Computed values

r²SCAN+rVV10 run on 2Ha-TaSe2 finished: energy above the convex hull = 0.0 meV/atom, ρ_calc = 8.35 g/cm³, formation energy per atom including spin-orbit coupling = -0.940 eV per atom [observed: density 8.669 g/cm³ (2H)]